Computed values

Compound, Symmetry, System, Theory, Remark, Result
gaseous CoOI, -, name: iodooxocobalt, G0W0@ωB97X-D3(BJ)//ωB97X-D3(BJ), not checked against measurements, "binding energy of the occupied level numbered 7 from the HOMO, degenerate sets counted once 12.3 eV; binding energy of the occupied level numbered 8 from the HOMO, degenerate sets counted once 12.5 eV; binding energy of the occupied level numbered 9 from the HOMO, degenerate sets counted once 13.6 eV; binding energy of the occupied level numbered 10 from the HOMO, degenerate sets counted once 14.2 eV; binding energy of the occupied level numbered 11 from the HOMO, degenerate sets counted once 15.2 eV; binding energy of the occupied level numbered 12 from the HOMO, degenerate sets counted once 15.7 eV"
Ga2O3 glass, -, "one Ar atom, lowest-energy interstitial site of one cell, centre 1.49 Å from the nearest pristine host atom, shortest contact with the host Ar···O 2.67 Å", r2SCAN+rVV10, not checked against measurements; a learned potential made the glass; bonds of the glass change, incorporation energy relative to the isolated gas species (negative if bound) 1.44 eV; zero-point correction to the dissolution energy 0.03 eV
In-Ga-O in the amorphous phase (In:Ga at. ratio 3:1), -, "O atom (bonded to 3 In and 1 Ga at 1.97 to 2.26 Å), no defects, quench #5", r²SCAN, such values missed their lab check; a learned potential made the glass, ¹⁷O C_Q 1.83 MHz; ηQ 0.76
aqueous-phase oxidation of SiF3-H at the Si-H bond by the ClO⁻ anion, -, "stepwise oxidation mechanism, 3 additional explicit waters, etchant concentration 1 mol/L", LC-ωPBE-D3(BJ)/SMD//B3LYP-D4, "this method missed its lab check; the change with temperature is unreliable; only the oxidant's O transfer was searched, and its Cl transfer may be much faster", log10(k_Eyring/s⁻¹) per bond at 80 °C with 1 mol/L etchant -0.6
"amorphous multicomponent oxide with In, Ga and Zn cations in a mole ratio of 1:1:4", -, "O atom (bonded to 1 In, 1 Ga and 1 Zn; 3.87 Å from the defect) at interstitial H (charge -1; as H on metal; nearest metals Zn at 1.6 Å, Ga at 2.2 Å, Ga at 2.6 Å, Ga at 3.0 Å and Zn at 3.1 Å)", HSE06 on r2SCAN geometries, such values missed their lab check; a learned potential made the glass; usually not the lowest form at this charge; includes a lasting rearrangement of the glass, ¹⁷O C_Q 4.71 MHz
cubic BN (F-43m) with Ge/(Ge+B) = 6.25% (5.3×10²¹ cm⁻³), -, "neutral dopants in a periodic supercell, undoped r2SCAN lattice parameters, without SOC", TASK on r2SCAN geometries, not checked against measurements, free electrons per dopant 1
organosilica glass (SiCOH) with Si:CH3 = 3:1 (model composition Si30C10O55H30), -, "reaction Si-O + HBr → Si-Br + H-O of one molecule with one Si-O bond, attack at the Si of one SiO3C1 unit, 1.63 Å bond taken as typical, leaving O shared by 2 Si with a bridging angle of 144°", r2SCAN on r2SCAN+rVV10 geometries, not checked against measurements; the glass is a bond-switching model, encounter complex energy relative to the infinitely separated molecule and glass 0.32 eV
"rearranged form of fluorinated wurtzite ZnO(10-10), with F", -, "recoil ejection of Zn from the surface, surface-normal outward recoil, Er = 4.854 eV, Zn with 4 Zn-F / 1 Zn-O bonds to the surface, 1.34 Å below the topmost atom, lateral cell 1.34 nm², 0 K, one trajectory", r2SCAN molecular dynamics, "may be off, as the trajectory didn't conserve energy well", ΔPE at 15.32 fs 0.95 eV; ΔPE at 33 fs 1.57 eV; ΔPE at 50.99 fs 2.44 eV; ΔPE at 74.99 fs 2.94 eV; ΔPE at 104.99 fs 3.54 eV; ΔPE at 152.99 fs 3.55 eV
Ca/Sn co-substituted wurtzite GaN with cation-site fractions of 4.17% Ca and 4.17% Sn, -, "0 GPa, Ga44Ca2Sn2N48 quasirandom supercell, single configuration", LDA, not checked against measurements, a 3.189 angstrom; lattice parameter c 5.182 angstrom
wurtzite AlN, P63mc, "C on Al's site, net spin 0 μB at charge +1 and 1 μB at charge 0", r²SCAN, such values missed their lab check, "E(q = +1, Req of q = 0) − E(q = +1, Req of q = +1) 1.26 eV"
alpha-Al2O3, R-3c, "La on Al's site next to interstitial Cu, charge +3, spin 1, about C1 symmetry, nucleus: Cu with 6 O at 1.87 to 1.93 Å and 1 Al at 2.27 Å, part of the defect and with the most spin", PBEsol on HSE06 geometries, not checked against measurements, nuclear quadrupole coupling constant e²qQ/h of ⁶³Cu 11.9 MHz
Ga-Zn-O in the amorphous phase (Ga:Zn at. ratio 2:1), -, "Ga atom (bonded to 4 O; 2.88 Å from the defect) at interstitial H (charge -1; as H on metal; nearest metals Zn at 1.6 Å, Ga at 1.9 Å, Ga at 2.9 Å, Ga at 2.9 Å and Ga at 3.0 Å)", r²SCAN, "not checked against measurements; a learned potential made the glass; usually not the lowest form at this charge; without the cell's charged background, about 0.2 eV higher per unit of positive charge; with the core hole its sign may differ", "ΔEB(Ga 1s, initial state) with respect to the pristine-film Ga average 0.07 eV; initial-state chemical shift of the Ga 1s XPS binding energy from the same atom's defect-free value -0.02 eV"
luzonite Ga3AlAs4, P-43m, "interstitial H, an ordered alloy", r2SCAN with HSE06 band edges, a lower state may be missing, (+/-) charge transition level above the VBM 0.87 eV; (+/-) charge transition level below the CBM 0.80 eV
boron nitride (BN), F-43m, silver-on-boron substitution (AgB), r²SCAN, the spin is unsure; this charge state isn't settled, "on-site magnetic moment of Ag in the 0 charge state, integrated over the PAW sphere 0.52 Bohr magnetons"
gas-phase ligand exchange Sb(N(CH3)2)3 + AlCl3 → Sb(N(CH3)2)2Cl + Al(N(CH3)2)Cl2, -, -, r2SCAN-D4//ωB97X-D3(BJ), not checked against measurements, H(products) − H(reactants) at 298 K -33.7 kJ/mol
porous organosilicate glass (SiCOH) with two methyl groups to three Si (modelled as Si27C18O45H54), -, "reaction Si-O + H2S → Si-SH + H-O of one molecule with one Si-O bond, at one 1.63 Å bond picked as typical, with the attacked Si bonded to 3 O and 1 C, and the leaving O to 2 Si at an angle of 143° to the bond", rev-vdW-DF2 on r2SCAN+rVV10 geometries, "barely checked against measurements; the glass is a bond-switching model; probably about 0.2 eV too low, to judge by coupled cluster on molecules", ETS (vs. free gas + empty glass) 1.90 eV; barrier height from the molecule's lowest-energy configuration adjacent to the bond 2.24 eV
4H-SiC, P63mc, "Na on C's site, 4H polytype, hexagonal (h) C site, charge +2, 1 unpaired electron, Na relaxed off the site, like an interstitial beside a vacancy, no free-carrier scattering, 1e20 defects/cm³, averaged over directions", r2SCAN + T-matrix and Boltzmann transport, this method missed its lab check on dopants that give free carriers; the defect's scattering is probably a little low; leaves out scattering by the defect's spin or reorientation; may not be converged in the phonon mesh, lattice thermal conductivity at 300 K with defect scattering from force-constant changes only 149 W/(m·K)
interstitial O close to the a-Al2O3/(-201)-oriented β-Ga2O3 interface, -, "4.2 Å into the β-Ga2O3 from interface 1, bonded to 2 O at charge +2, bonded to 3 Ga at charge -2", TASK, one site in one model; a metastable level in HSE06; not converged with the cell's size; the same calculation in HSE06 missed its lab check, ε(-1/-2) − E_VBM(β-Ga2O3) 2.05 eV
added Co atom in a-Zn2SiO4, -, "q = +3 e, Fermi level in mid-gap, arithmetic mean over the global-minimum sites of the cells", PBEsol on r2SCAN geometries, not checked against measurements; a learned potential made the glass, dissolution energy relative to bulk Co 1.35 eV; insertion energy relative to an isolated Co atom -4.47 eV
Ta3N5 glass, -, "reaction Ta-N + CH3OH → Ta-OCH3 + H-N of one molecule with one Ta-N bond, one reaction site selected for a low transition state, bond length 2.11 Å, 6 N on the attacked Ta, 4 Ta on the leaving N, angles to that bond at N of 95°, 119° and 148°", r2SCAN on r2SCAN+rVV10 geometries, "barely checked against measurements; a learned potential made the glass; other bonds change too; probably about 0.2 eV too low, to judge by coupled cluster on molecules; the search is unsure in glasses with a metal; the attacked bond doesn't fully break", ETS (vs. free gas + empty glass) 1.72 eV; barrier height from the molecule's lowest-energy configuration adjacent to the bond 0.59 eV
IGZO (InGaZnO4), P2/m, "vacancy–silicon complex (VIn–SiGa), cation-ordered structure, In site coordinated by 6 O, average distance 2.19 Å, total magnetic moment 2 μB for q = +2 and 1 μB for q = +1", HSE, the same atoms are lower as another defect; from an extrapolated curve; such values missed their lab check, "E(q = +2, Req of q = +1) − E(q = +2, Req of q = +2) 1.04 eV; electron–phonon coupling strength (Huang–Rhys factor) in charge state +2, from the geometry of charge state +1 33"
polar orthorhombic (Pca21) ZrO2 with Na on 6.25% of the cation sites and compensating vacancies on 4.69% of the O sites, -, "stress-free, one quasi-random Zr30Na2O61 cell, single domain, axis 1 the long one and 3 along the polarization as counted from fluorite", HSE, not checked against measurements, "piezoelectric charge constant d33 0.0 pm/V; piezoelectric charge constant d31 -1.7 pm/V; piezoelectric charge constant d32 -3.4 pm/V; piezoelectric charge constant d15 -0.4 pm/V; piezoelectric charge constant d24 7.4 pm/V; effective piezoelectric coefficient d33,f of a clamped film along c -1.53 pm/V"
monoclinic hafnium dioxide, P21/c, "lanthanum-on-hafnium substitution (LaHf), charge +2, spin 3/2, about C1 symmetry, nucleus: Hf with 7 O at 2.00 to 2.31 Å, 7.45 Å from the atom with the most spin", r2SCAN on HSE06 geometries, "a lower, rearranged state exists; the isotropic part lacks core polarization", isotropic hyperfine coupling constant of ¹⁷⁷Hf -6.69 MHz; dipolar ¹⁷⁷Hf hyperfine coupling constant T (A∥ = a_iso + 2T) 0.41 MHz
otherwise uncovered (110) surface of GaAs, -, "reaction H* + H* → H2(g) (recombinative desorption) at two bonded surface atoms (Ga-H and Bi-H), in-plane supercell area 1.35 nm²", HSE06-D3(BJ)//r2SCAN+rVV10, not checked against measurements, "E_rxn to fully separated products -0.42 eV; reaction energy, final state = products on the surface before desorption -0.54 eV; desorption energy of the gaseous product 0.11 eV"